Formula  System  Functional  Remark  Result
a free-standing (001) film of 4 cation layers cut from antipolar orthorhombic (Pbca) HfO2  indexed on a 10.0 × 5.2 × 5.0 Å cell, bare  r²SCAN+rVV10  this method missed its lab check  Δd_1,2/d_bulk (cation layers counted from the surface, average of both surfaces) -9.8 %; Δd_2,3/d_bulk (cation layers counted from the surface, average of both surfaces) 3.4 %
substrate-free Hf0.5Zr0.5O2 film 2 cation layers thick, cut parallel to the (001) plane of the monoclinic P21/c crystal  alternating Hf and Zr planes, bare surfaces  r²SCAN+rVV10  this method missed its lab check; it may have no barrier to the lower form; only metastable  deviation of the cation interplanar spacing d_1,2 from its bulk value (planes indexed from the higher-vacuum-level surface) 0.7 %
freestanding (011)-oriented ZrO2 thin film 8 cation layers thick, cut from the ferroelectric orthorhombic Pca2_1 phase  P ∥ c, OH⁻(ads) on the P+ face and H⁺(ads) on the P− face, 1 of each per 38 Å² cell  r²SCAN+rVV10  not checked against measurements  deviation of the cation interplanar spacing d_1,2 from its bulk value (planes indexed from the surface with positive polarization charge) -22.5 %; deviation of the cation interplanar spacing d_2,3 from its bulk value (planes indexed from the surface with positive polarization charge) 11.1 %; deviation of the cation interplanar spacing d_3,4 from its bulk value (planes indexed from the surface with positive polarization charge) -3.4 %; deviation of the cation interplanar spacing d_4,5 from its bulk value (planes indexed from the surface with positive polarization charge) 2.9 %; deviation of the cation interplanar spacing d_5,6 from its bulk value (planes indexed from the surface with positive polarization charge) -2.5 %; deviation of the cation interplanar spacing d_6,7 from its bulk value (planes indexed from the surface with positive polarization charge) 5.0 %